DFT results

## dissociative ionization of gas-phase SiHClBr₂ by electron impact to give SiHClBr⁺ + Br + 2e⁻
PBE0-D3(BJ)//ωB97X-D3(BJ) results
remark: not checked against measurements
thermochemical threshold energy at 0 K: 11.65 eV

## wurtzite AlN co-doped with Mg (8.33% of cation sites) and Hf (8.33% of cation sites), (0001) film, in-plane biaxial strain +3%, a single quasi-random Al₄₀Mg₄Hf₄N₄₈ configuration
LDA results
remark: not checked against measurements
static permittivity perpendicular to c (at fixed strain): 9.17
static permittivity along c (at fixed strain): 12.83

## the gas-phase reaction TiCp(OiPr)3 → TiCp(OiPr)2 + OiPr
PBE0-D3(BJ) results
remark: not checked against measurements
bond dissociation enthalpy at 298 K: 341.3 kJ/mol
reaction entropy at 298 K and 1 bar: 193 J/(mol K)

## amorphous In-Ga-Zn oxide (In:Ga:Zn = 2:1:1), Zn atom (neighbours O at 1.89, 2.11, 2.15 and 2.15 Å; H at 1.85 Å; nearest metal Ga at 2.89 Å; 1.85 Å from the defect) at an O vacancy holding two H (charge +2; as one H on metal and a hydroxyl; the missing O was bonded to 2 In and 2 Zn; nearest metals Zn at 1.9 Å, In at 2.2 Å, In at 2.2 Å, Zn at 2.6 Å and Zn at 3.5 Å)
LAK ΔSCF on r²SCAN geometries results
remark: not checked against measurements; a learned potential made the glass; without the cell's charged background, about 0.2 eV higher per unit of positive charge
core-level Zn 2p binding-energy shift (relative to its element's mean in the defect-free film): 0.57 eV